Calculated properties

[harmonic transition-state theory on optB88-vdW//rev-vdW-DF2] elementary step AlH(CH3)2Cl* + Ti(CH3)Cl2* → Al(CH3)2Cl* + TiH(CH3)Cl2* on Al-terminated Al3Ti(110) (remark: the same calculation in rev-vdW-DF2 missed its lab check on barriers; the program warned about an electronic state; only an estimate, as no saddle converged): log10 k_fwd (s⁻¹ per site, unit coverages) at 200 °C = 2.0, log10 k_fwd (s⁻¹ per site, unit coverages) at 300 °C = 3.8, log10 k_fwd (s⁻¹ per site, unit coverages) at 400 °C = 5.1
[harmonic transition-state theory on rev-vdW-DF2] the reaction Ti(NH)Br* → Ti(NH)* + Br* on N/Ti-terminated TiN(100) (remark: this method missed its lab check on barriers): log10 k_f(200 °C) in s⁻¹ = -1.0, log10 k_f(300 °C) in s⁻¹ = 1.4, log10 k_f(400 °C) in s⁻¹ = 3.0, log10 k_b (s⁻¹ per site, unit coverages) at 300 °C = 12.8
[harmonic transition-state theory on RPBE//rev-vdW-DF2] dissociation of adsorbed CH3CO into adsorbed CH3C and O on Rh(211): log10 k_f(200 °C) in s⁻¹ = -3.5, log10 k_f(300 °C) in s⁻¹ = -0.9, log10 k_f(400 °C) in s⁻¹ = 0.9, log10 k_b (s⁻¹ per site, unit coverages) at 300 °C = -1.1
[harmonic transition-state theory on RPBE//rev-vdW-DF2] surface dissociation step CH3CNCH* + * → CH2CNCH* + H* on Al/Ir-terminated IrAl(110): log10 k_f(200 °C) in s⁻¹ = -0.4, log10 k_f(300 °C) in s⁻¹ = 1.8, log10 k_f(400 °C) in s⁻¹ = 3.4, log10 k_b (s⁻¹ per site, unit coverages) at 300 °C = 5.2
[harmonic transition-state theory on r2SCAN+rVV10//rev-vdW-DF2] the reaction SiBr2CH3* → CH3* + SiBr2* on Si-terminated TaSi2(10-12) (remark: the same calculation in rev-vdW-DF2 missed its lab check on barriers): log10 k_f(200 °C) in s⁻¹ = 3.8, log10 k_f(300 °C) in s⁻¹ = 5.3, log10 k_f(400 °C) in s⁻¹ = 6.4, log10 k_b (s⁻¹ per site, unit coverages) at 300 °C = 6.1
[harmonic transition-state theory on rev-vdW-DF2] SiHN(CH3)2* → N(CH3)2* + SiH* on the Si-terminated (10-11) surface of hexagonal MoSi2 (remark: this method missed its lab check on barriers): log10 k_f(200 °C) in s⁻¹ = 8.1, log10 k_f(300 °C) in s⁻¹ = 9.0, log10 k_f(400 °C) in s⁻¹ = 9.7, log10 k_b (s⁻¹ per site, unit coverages) at 300 °C = 7.8
[harmonic transition-state theory on rev-vdW-DF2] surface dissociation step SiF3I* + * → SiF2I* + F* on Ni/Si-terminated NiSi(111) (remark: this method missed its lab check on barriers; only an estimate, as no saddle converged): log10 k_f(200 °C) in s⁻¹ = 8.5, log10 k_f(300 °C) in s⁻¹ = 9.1, log10 k_f(400 °C) in s⁻¹ = 9.5, log10 k_b (s⁻¹ per site, unit coverages) at 300 °C = -2.1, log₁₀ of the surface reaction probability per collision from the gas phase at 300 °C = -4.0
[harmonic transition-state theory on rev-vdW-DF2] loss of one H atom from adsorbed NH3 to the Ru(10-15) surface, leaving NH2* and H*, at an oxygen precoverage of 8.9 atoms per nm², simulation cell of 1.35 nm² in the surface plane (remark: this method missed its lab check on clean surfaces' barriers; the layer rearranges into a higher form than its reference, and a lower one may exist; the barrier may be too high, as the path starts above the reactants' lowest state; the search may have missed a lower arrangement of the layer): log10 k_f(200 °C) in s⁻¹ = -3.6, log10 k_f(300 °C) in s⁻¹ = -0.7, log10 k_f(400 °C) in s⁻¹ = 1.4, log10 k_b (s⁻¹ per site, unit coverages) at 300 °C = 3.7
[harmonic transition-state theory on optB88-vdW//rev-vdW-DF2] the reaction Pt(CH3)2(cod)* → Pt(CH3)2* + cod* on Si-terminated PtSi(011) (axes b < a < c), cod: 1,5-cyclooctadiene (remark: the same calculation in rev-vdW-DF2 missed its lab check on barriers; it probably has a faster way to split; DFT didn't follow the whole path; the saddle is mainly another motion than the bond's breaking): log10 k_f(200 °C) in s⁻¹ = 3.4, log10 k_f(300 °C) in s⁻¹ = 5.4, log10 k_f(400 °C) in s⁻¹ = 6.7, log₁₀ of the surface reaction probability per collision from the gas phase at 300 °C = 0.0
[harmonic transition-state theory on rev-vdW-DF2] reaction Al(dmap)I2* → AlI2* + dmap* on Al-terminated θ-CuAl2(001), dmap: 1-dimethylamino-2-propoxide (remark: this method missed its lab check on barriers; DFT didn't follow the whole path): log10 k_f(200 °C) in s⁻¹ = 1.1, log10 k_f(300 °C) in s⁻¹ = 3.3, log10 k_f(400 °C) in s⁻¹ = 4.8, log10 k_b (s⁻¹ per site, unit coverages) at 300 °C = 4.2, log₁₀ of the surface reaction probability per collision from the gas phase at 300 °C = 0.0
[harmonic transition-state theory on optB88-vdW//rev-vdW-DF2] dissociation of adsorbed HCl into adsorbed Cl and H on Si-terminated NbSi2(10-12) (remark: the same calculation in rev-vdW-DF2 missed its lab check on barriers; the saddle has no imaginary mode on a rigid slab; the saddle is mainly another motion than the bond's breaking): log10 k_f(200 °C) in s⁻¹ = 11.1, log10 k_f(300 °C) in s⁻¹ = 11.2, log10 k_f(400 °C) in s⁻¹ = 11.3, log10 k_b (s⁻¹ per site, unit coverages) at 300 °C = -1.2, log₁₀ of the surface reaction probability per collision from the gas phase at 300 °C = -0.6
[harmonic transition-state theory on r2SCAN+rVV10//rev-vdW-DF2] the reaction Ta(NH)I* → TaNI* + H* on N-terminated ε-TaN(10-11) (remark: the same calculation in rev-vdW-DF2 missed its lab check on barriers): log10 k_f(200 °C) in s⁻¹ = 5.1, log10 k_f(300 °C) in s⁻¹ = 6.5, log10 k_f(400 °C) in s⁻¹ = 7.5, log10 k_b (s⁻¹ per site, unit coverages) at 300 °C = -0.1
[harmonic transition-state theory on RPBE//rev-vdW-DF2] cleavage of hydrogen from surface-bound CH2CHCH2, with CH2CHCH and H both staying adsorbed, on CoSi2(111) terminated by silicon (remark: the barrier may be too low, as DFT didn't follow the whole path): log10 k_f(200 °C) in s⁻¹ = 7.5, log10 k_f(300 °C) in s⁻¹ = 8.6, log10 k_f(400 °C) in s⁻¹ = 9.5, log10 k_b (s⁻¹ per site, unit coverages) at 300 °C = 8.2
[harmonic transition-state theory on RPBE//rev-vdW-DF2] the reaction BHCl2* → BHCl* + Cl* on Ir(111): log10 k_f(200 °C) in s⁻¹ = 11.0, log10 k_f(300 °C) in s⁻¹ = 11.4, log10 k_f(400 °C) in s⁻¹ = 11.6, log10 k_b (s⁻¹ per site, unit coverages) at 300 °C = 7.9, log₁₀ of the surface reaction probability per collision from the gas phase at 300 °C = -4.9
[harmonic transition-state theory on r2SCAN+rVV10//rev-vdW-DF2] *NH2 + *O → *NH + *OH on the mixed Al/Ni-terminated NiAl(110) surface (remark: the same calculation in rev-vdW-DF2 missed its lab check on barriers; a lower minimum lies just before the saddle): log10 k_fwd (s⁻¹ per site, unit coverages) at 200 °C = 3.7, log10 k_fwd (s⁻¹ per site, unit coverages) at 300 °C = 5.3, log10 k_fwd (s⁻¹ per site, unit coverages) at 400 °C = 6.4
[harmonic transition-state theory on r2SCAN+rVV10//rev-vdW-DF2] CHCHCCHO* + O* → CHCHCCO* + OH* on Cu(111) (remark: the same calculation in rev-vdW-DF2 missed its lab check on barriers): log10 k_fwd (s⁻¹ per site, unit coverages) at 200 °C = -1.5, log10 k_fwd (s⁻¹ per site, unit coverages) at 300 °C = 1.1, log10 k_fwd (s⁻¹ per site, unit coverages) at 400 °C = 2.9, log10 k_b (s⁻¹ per site, unit coverages) at 300 °C = -1.6
[harmonic transition-state theory on rev-vdW-DF2] the reaction MoHO2Cl* + H* → MoO2Cl* + H2* on Mo(110) (remark: this method missed its lab check on barriers): log10 k_fwd (s⁻¹ per site, unit coverages) at 200 °C = 0.7, log10 k_fwd (s⁻¹ per site, unit coverages) at 300 °C = 2.9, log10 k_fwd (s⁻¹ per site, unit coverages) at 400 °C = 4.5, log10 k_b (s⁻¹ per site, unit coverages) at 300 °C = 9.5
[harmonic transition-state theory on rev-vdW-DF2] reaction Al(CH3CH(CH2)CH3)2(CH2CHCH2)* → Al(CH3CH(CH2)CH3)(CH2CHCH2)* + CH3CH(CH2)CH3* on Al/Rh-terminated RhAl(110) (remark: this method missed its lab check on barriers; a bond is so stretched that an adsorbate may be little more than its pieces; no saddle was found on the path): log10 k_f(200 °C) in s⁻¹ = 11.1, log10 k_f(300 °C) in s⁻¹ = 11.6, log10 k_f(400 °C) in s⁻¹ = 11.9
[harmonic transition-state theory on r2SCAN+rVV10//rev-vdW-DF2] splitting of surface-bound SiI3N(C(CH3)(NCH(CH3)2))(CH(CH3)2) into surface-bound SiI3 and N,N'-diisopropylacetamidinate fragments on the Si-terminated (111) face of NiSi2, iPr-amd: N,N'-diisopropylacetamidinate (remark: the same calculation in rev-vdW-DF2 missed its lab check on barriers; a lower, chelated state may have been missed): log10 k_f(200 °C) in s⁻¹ = -6.1, log10 k_f(300 °C) in s⁻¹ = -2.9, log10 k_f(400 °C) in s⁻¹ = -0.7
[harmonic transition-state theory on r2SCAN+rVV10//rev-vdW-DF2] elementary step SiBr2Cl* → SiBr2* + Cl* on the Si-terminated (210) surface of TiSi (cell with b < c < a) (remark: the same calculation in rev-vdW-DF2 missed its lab check on barriers): log10 k_f(200 °C) in s⁻¹ = 10.1, log10 k_f(300 °C) in s⁻¹ = 10.6, log10 k_f(400 °C) in s⁻¹ = 10.9, log10 k_b (s⁻¹ per site, unit coverages) at 300 °C = 9.4
[harmonic transition-state theory on optB88-vdW//rev-vdW-DF2] the reaction CH3N(CH)CCH* → CH3NCCH* + CH* on Al/Co-terminated CoAl(110) (remark: the same calculation in rev-vdW-DF2 missed its lab check on barriers): log10 k_f(200 °C) in s⁻¹ = 7.4, log10 k_f(300 °C) in s⁻¹ = 8.4, log10 k_f(400 °C) in s⁻¹ = 9.1, log10 k_b (s⁻¹ per site, unit coverages) at 300 °C = 6.4
[harmonic transition-state theory on r2SCAN+rVV10//rev-vdW-DF2] CHC* dissociation to C2* + H* on Ni-terminated δ-Ni2Si(100) (cell axes ordered b < a < c) (remark: the same calculation in rev-vdW-DF2 missed its lab check on barriers): log10 k_f(200 °C) in s⁻¹ = 4.9, log10 k_f(300 °C) in s⁻¹ = 6.2, log10 k_f(400 °C) in s⁻¹ = 7.1, log10 k_b (s⁻¹ per site, unit coverages) at 300 °C = 8.4
[harmonic transition-state theory on RPBE//rev-vdW-DF2] cleavage of hydrogen from surface-bound AlH2(CH3O), with AlH(CH3O) and H both staying adsorbed, on Al3Ta(110) terminated by aluminum: log10 k_f(200 °C) in s⁻¹ = 6.8, log10 k_f(300 °C) in s⁻¹ = 8.0, log10 k_f(400 °C) in s⁻¹ = 8.9, log₁₀ of the surface reaction probability per collision from the gas phase at 300 °C = 0.0
[harmonic transition-state theory on rev-vdW-DF2] surface step SiIOC(CH3)(CHC(CH3)(O))* → SiOC(CH3)(CHC(CH3)(O))* + I* on the Co/Si-terminated CoSi(100) surface (remark: this method missed its lab check on barriers; close to its periodic image, so may depend on the cell's size): log10 k_f(200 °C) in s⁻¹ = 5.1, log10 k_f(300 °C) in s⁻¹ = 6.5, log10 k_f(400 °C) in s⁻¹ = 7.4